First-principles data

Q: What does r²SCAN+D4 give for SbSCl [P4/nmm]?
A: The formation energy is -0.54 eV/atom.

Q: What does r²SCAN give for Rb2ZrSCl4 [P4/mmm]?
A: The formation energy is -2.15 eV/atom.